DFT results

transition-state theory with Eckart tunneling on PBE0-D3(BJ)//ωB97X-D3(BJ) gives the gas-phase oxidative addition of CH3CH2I to the acetylacetonate complex Rh(C2H4)2(acac), yielding the iodine-bearing product Rh(C2H4)2(C2H5)(acac)I (acac: acetylacetonate) (remark: the same calculation in ωB97M-V missed its lab check on rates; may be far slower at low pressure; backside and radical paths weren't searched) a log₁₀ of the second-order rate constant (cm³ molecule⁻¹ s⁻¹) in the infinite-pressure limit at 100 °C of -34.7, a log₁₀ of the second-order rate constant (cm³ molecule⁻¹ s⁻¹) in the infinite-pressure limit at 200 °C of -30.6, a log₁₀ of the second-order rate constant (cm³ molecule⁻¹ s⁻¹) in the infinite-pressure limit at 300 °C of -27.9 and a log₁₀ of the second-order rate constant (cm³ molecule⁻¹ s⁻¹) in the infinite-pressure limit at 400 °C of -25.9. transition-state theory with Eckart tunneling on PBE0-D3(BJ)//ωB97X-D3(BJ) gives the gas-phase oxidative addition of CH3OH to RhCl(PF3) to form RhH(CH3O)Cl(PF3) (remark: the same calculation in ωB97M-V missed its lab check on rates; needs a change of spin, so may be far slower; another path, which needs no crossing of spins, may set the rate; may be far slower at low pressure) a log10 of the high-pressure rate constant k_∞ (cm³ molecule⁻¹ s⁻¹) on the singlet potential energy surface at T = 100 °C of -17.2, a log10 of the high-pressure rate constant k_∞ (cm³ molecule⁻¹ s⁻¹) on the singlet potential energy surface at T = 200 °C of -16.8, a log10 of the high-pressure rate constant k_∞ (cm³ molecule⁻¹ s⁻¹) on the singlet potential energy surface at T = 300 °C of -16.4 and a log10 of the high-pressure rate constant k_∞ (cm³ molecule⁻¹ s⁻¹) on the singlet potential energy surface at T = 400 °C of -16.1.